First-principles data

At the PBEsol level, Ga1 Li1 S4 Zn2 [I4̄2m] ((100)-plane biaxial strain: -2.4%) shows a calculated E_g (direct) of 2.531 eV.
At the HSE06 level, NiMoF6 [R-3] (+2.4% uniaxial strain along [0001]) shows a calculated E_g (direct) of 2.345 eV, a maximum spin magnetic moment on a single atom of 1.806 μB, a total energy per atom referenced to zero strain of 1.408 meV atom⁻¹ and a longitudinal stress in uniaxial tension (+) or compression (−) of 1.454 GPa.
According to LDA, O6 Se2 Zr1 [P3̄m1] ((0001)-plane biaxial strain: +1.5%) has a calculated E_g (direct) of 3.823 eV.
According to rev-vdW-DF2, Br1 Ga1 I2 [P1̄] (under an applied pressure of 4 GPa) has a calculated E_g (direct) of 1.398 eV.
According to B3PW91, HgGaCl4 [P-1] (at 2 GPa) has a calculated E_g (direct) of 4.307 eV.
According to HSE06, CsS3I [R3m] has a calculated E_g (direct) of 2.526 eV.
According to HSE03, Tl2SeCl4Br2 [I4/mmm] has a calculated E_g (direct) of 3.025 eV.
According to vdW-DF, delafossite LaCuO₂ [R3̄m] ((112̄0)-plane biaxial strain: +1.5%) has a calculated E_g (direct) of 2.876 eV.
At the M06-2X level, Al1 Bi1 Te1 [Pnma] shows a calculated E_g (direct) of 3.366 eV.
According to HSE06, Pb2Zn6Se4Te3S [Fmm2] has a calculated E_g (direct) of 1.738 eV.
According to HSE06+D3, ordered Al₂S₂Te₀.₅Se₀.₅ [Cm] has a calculated E_g (direct) of 1.991 eV.
At the LDA (VWN) level, B2 Ca1 Te4 [I4/m] shows a calculated E_g (direct) of 1.034 eV.
At the HSE06@PBE level, orthorhombic Sr2Ge [Pnma] shows a calculated E_g (direct) of 0.848 eV.
According to HSEsol, ZrS₂ (zirconium disulfide) [P6₃mc] has a calculated E_g (direct) of 2.329 eV.
According to DD-RSH-CAM+SOC, CsTlPdSe2 [Imm2] has a calculated E_g (direct) of 1.456 eV.
According to TASK, Ag1 Cu2 P1 Se4 [P4̄2m] has a calculated E_g (direct) of 0.713 eV.